DFT results

r2SCAN run on Rb4(O2)3 (space group P1) finished: resistivity × MFP, worst axis = 201 ×10⁻¹⁶ Ω m², transport spin polarisation = -100 %
HSE06 run on LaRhPtGe₂ (space group #129) finished: calculated band-gap energy = 0.00 eV